First-principles data

scission of surface-bound CH₃CH into surface-bound CH₃ and CH on the Al/Ni termination of NiAl(110); rev-vdW-DF2 (remark: not checked against measurements); surface reaction energy ΔE, each adsorbate in its own cell 0.06 eV
CH₃NCH* + O* → CH₃NC* + OH* on Cu(111); optB88-vdW//rev-vdW-DF2 (remark: not checked against measurements); surface reaction energy ΔE, each adsorbate in its own cell -0.46 eV
the reaction CH3C(O)O* + O* → CH2C(O)O* + OH* on Ir(111); RPBE//rev-vdW-DF2 (remark: not checked against measurements); surface reaction energy ΔE, each adsorbate in its own cell 1.01 eV
COOH* → CO* + OH* on Ru(101̄1); optB88-vdW//rev-vdW-DF2 (remark: not checked against measurements); surface reaction energy ΔE, each adsorbate in its own cell -0.99 eV